First-principles data

4H-SiC (space group P63mc), Ag on Si's site, 4H polytype, hexagonal (h) Si site, charge -1, 2 unpaired electrons by r2SCAN + T-matrix (remark: not checked against measurements; the defect's scattering is probably a little low; a charged defect's resonance can depend on the cell's size; leaves out scattering by the defect's spin or reorientation; rough, as its electronic state depends on the k-points; the force constants are rough; sensitive to a small gap between the defect's levels) -> frequency of the lowest phonon-scattering resonance, sharp or broad, determined from scattering phase shifts 3.1 THz
amorphous In-Ga-Zn-O (In:Ga:Zn = 2:3:1), O atom (bonded to 2 In and 2 Ga; 2.94 Å from the defect) at an O vacancy (charge +2; the missing O was bonded to 2 In and 2 Ga; nearest metals Ga at 2.2 Å, In at 2.4 Å, In at 2.5 Å, Ga at 3.0 Å and Ga at 3.3 Å) by HSE06 on r2SCAN geometries (remark: such values missed their lab check; a learned potential made the glass) -> oxygen-17 quadrupolar coupling C_Q -1.90 MHz
dissociation of adsorbed SiH3Cl into adsorbed SiH3 and Cl on CH2CHCH2-precovered Co/Si-terminated CoSi(100) (3.4 CH2CHCH2/nm²), in-plane cell area 1.17 nm² by RPBE//rev-vdW-DF2 (remark: not checked against measurements; the layer rearranges into a higher form than its reference, and a lower one may exist; it may split as it lands) -> energy of reaction with all species adsorbed separately -0.27 eV
(Zn + Ta)-doped rutile TiO2 (12-f.u. cell, Ti sites substituted with 2 Zn and 4 Ta), lowest arrangement found, stress-free, space group Cmmm, the ideal rutile cell's axes a ≤ b by DFT (PBEsol) (remark: the same calculation in PBEsol on the r2SCAN+rVV10 structure missed its lab check) -> optical relative permittivity parallel to a 6.44, high-frequency relative permittivity ε_∞ in the b direction 6.44, high-frequency dielectric constant along c 6.92
magnesium aluminum oxide MgAl2O4 (space group #227), cleavage along the (100) plane, spinel-type, cut at an interplanar gap of 0.90 Å giving O and Mg terminations on the two faces by PBEsol on rescaled r2SCAN geometries (remark: not checked against measurements; may depend on the slab's thickness) -> rigid decohesion energy (sum over both surfaces, no relaxation) 5.38 J/m^2
MoOI adsorbate on Mo5Si3(110), Si-terminated by detailed balance with unit sticking on r2SCAN+rVV10//rev-vdW-DF2 (remark: the same calculation in rev-vdW-DF2 missed its lab check on binding energies) -> log10 of the desorption rate constant in s⁻¹ at 200 °C -37.6, log10 of the desorption rate constant in s⁻¹ at 300 °C -27.7, log10 of the desorption rate constant in s⁻¹ at 400 °C -20.8
neutral aqueous hydrolysis of SnF3–OSn(OH)3 (a cluster mimicking SnO2) at the Sn–O bond, model with 3 extra explicit waters, bond hydrolysis in pure water by ωB97M-V/SMD//B3LYP-D4 (remark: this method missed its lab check; the metal has fewer neighbors than in many solids, so may react far more easily than its film; the metal may hold too few waters; ωB97M-V's barriers on metals are below measured ones; forms with a further bridge, which can be much lower, were left out) -> gas-phase electronic contribution to ΔG‡ at 25 °C 34.8 kJ/mol, continuum solvation correction ΔΔG_solv to the free-energy barrier at 25 °C 28.2 kJ/mol, contribution of the zero-point energy change to the free energy of activation at 25 °C 0.9 kJ/mol, thermal enthalpy contribution to ΔG‡ at 25 °C -1.1 kJ/mol, −TΔ‡S (25 °C) 2.0 kJ/mol
AlI2(ads) → AlI(ads) + I(ads) on Al-terminated D023-ZrAl3(110) by rev-vdW-DF2 -> breaking Al-I bond distance at the TS 3.10 Å, ν‡ (magnitude of the imaginary frequency, fixed slab) 31 1/cm, net Bader charge of the adsorbate at the transition state -0.79 e, change in forward activation energy on including zero-point energy -0.01 eV
am-InGaZnO4 with a surface OH concentration of 6.9 per nm², In atom (bonded to 3 N, and to O of the surface) of intact adsorbed In(NMe2)3, surface coverage 0.86 nm⁻² by r2SCAN on r2SCAN+rVV10 geometries (remark: one small patch, and a learned potential made the glass; the surface is metastable, as it has a lower form) -> Bader effective charge of indium in the ground state 1.64 e, q_Bader(In) with the core hole (hole charge included) 2.00 e, adsorbate Bader electron gain in the core-hole state (overstates charge transfer) 0.23
HCOOH(ads) → COOH(ads) + H(ads) on Mo(110) at a (CH3)3CN precoverage of 1.7 nm⁻², in-plane cell area 1.75 nm² by rev-vdW-DF2 (remark: not checked against measurements) -> energy of reaction with all species adsorbed separately -0.54 eV
clean wurtzite ZnO(10-10), ordered monolayer of the phosphonic acid C11H23O3P (R-PO(OH)2 → RPO3H* + H*, R = undec-10-enyl, H* on a surface anion), 2-molecule cell, 3.98 molecules/nm² by optB88-vdW on rev-vdW-DF2 geometries (remark: not checked against measurements; a proton has passed between the heads, so the equation gives their average form) -> energy change per molecule on reaction of the gas with the uncoated surface (negative if energy is released) -4.14 eV
niobium adatom on a free-standing trigonal-prismatic (2H) WS2 monolayer by dielectric-dependent range-separated hybrid r2SCAN (remark: a charge is only barely stable) -> maximum stable defect charge q_max 2 e, q_min (stable charge states) -1 e
the aqueous equilibrium [Zn(H2O)6]²⁺ + C6H15NO3 ⇌ [Zn(C6H15NO3)(H2O)2]²⁺ + 4 H2O, ligand, in any protonation state: triethanolamine by r2SCAN-D4/SMD//B3LYP-D4 with no outer waters (remark: the same calculation in ωB97M-V/SMD missed its lab check; the method's mean absolute error on like measurements is 10.1 log units) -> log₁₀ K_bind (25 °C) 8.0
HfZrO4 (space group Pc), Al on Hf's site next to C on O's site, polar orthorhombic phase, Hf and Zr in alternate (001) planes, charge 0, spin 1/2, on the O site with 2 Hf and 1 Zr at a mean 2.11 Å, about C1 symmetry, nucleus: Zr with 7 O at 2.03 to 2.78 Å and 1 C at 2.31 Å, 2.31 Å from the atom with the most spin by PBEsol on HSE06 geometries -> quadrupole interaction constant eQV_zz/h for zirconium-91 23.4 MHz, Voronoi spin population of the atom 0.008 electrons
polar Pca2₁ HfO2 containing Sc on 6.25% of cation sites together with compensating O-site vacancies on 1.56% of O sites, on a (111) polar-phase template at +3% epitaxial strain, in its own energetically favored orientation, one Hf30Sc2O63 quasirandom configuration by r2SCAN meta-GGA (remark: not checked against measurements) -> smallest pseudocubic lattice constant 5.094 Å, intermediate pseudo-cubic cell parameter 5.116 Å, pseudocubic long-axis length 5.315 Å
CH2NCH adsorbate on Ni2Al3(10-11), Al-terminated by optB88-vdW//rev-vdW-DF2 (remark: the same calculation in rev-vdW-DF2 missed its lab check) -> reaction energy to form it from the gases CH4, NH3 and H2 1.64 eV